Computed values

crystal  symmetry  case  method  cell volume per atom [A^3/atom]
RbAlSiO<sub>4</sub>  P6<sub>3</sub>, No. 173  +3% uniaxial strain along [11-20]  PET-OMAD-S+D3(BJ) (machine-learned potential)  15.0
MgZnO<sub>2</sub>  P-4m2, No. 115  at 10 GPa  PBEsol  11.1